Calculated properties

DFT-r2SCAN gives a pair made of a vacant O site and a H interstitial (Va_O–H_i) in HfZrO4 (HZO) (Pc) (polar orthorhombic phase, Hf and Zr in alternate (001) planes, charge +1, at a 3-fold site of O, C1 symmetry, atom: the defect's H, with 2 Hf, 1 Zr and 2 O as neighbours) (remark: the H fills the vacancy; the structure may be metastable in r2SCAN) a single-atom (Einstein) wavenumber (stiffest axis, with all other atoms held) of 1281 cm-1, a single-atom (Einstein) wavenumber (middle axis, with all other atoms held) of 945 cm-1 and a single-atom (Einstein) wavenumber (softest axis, with all other atoms held) of 778 cm-1. PBE0-D3(BJ) gives the gas-phase reaction MoF2(OH)3 → MoF2(OH)2 + OH (remark: not checked against measurements) a bond dissociation enthalpy at 298 K of 331.2 kJ/mol and a reaction entropy at 298 K and 1 bar of 170 J/(mol K). a collision-limit estimate on ωB97M(2)//PBE0-D3(BJ) gives the gas-phase reaction AlH2F → AlHF + H (remark: not checked against measurements) a log10 of an upper bound on the high-pressure rate constant in s⁻¹ (200 °C) of -22.2, a log10 of an upper bound on the high-pressure rate constant in s⁻¹ (300 °C) of -15.4 and a log10 of an upper bound on the high-pressure rate constant in s⁻¹ (400 °C) of -10.6. DFT-r2SCAN predicts that a missing As atom near the interface of Al2O3 on In0.5Ga0.5As(001) terminated by cations (1.9 Å in from the Al2O3-covered, cation-terminated bottom (001) surface of In0.5Ga0.5As, interface 2, site coordinated to 2 Ga and 2 In) (remark: one site in one model; includes a wider rearrangement of the stack; the defect moves or rebonds away from this site; the same calculation in HSE06 missed its lab check) has an effective correlation energy U (charge +2) of -0.58 eV and an effective correlation energy U (charge +1) of 0.96 eV.